| formula | symmetry | system | theory | remark | slope of the defect formation energy versus biaxial strain in the (001) plane (tensile positive) for charge state 0 [meV/%] | strain derivative of the defect formation energy under uniaxial tension along [100], charge state 0 [meV/%] |
|---|---|---|---|---|---|---|
| orthorhombic HfO<sub>2</sub> | Pca2<sub>1</sub> | H<sub>i</sub>–Ti<sub>Hf</sub> pair, ground-state configuration in each charge state | DD-r2SCAN | the supercell may bias an open shell's anisotropy; not checked against measurements | 27 | 8 |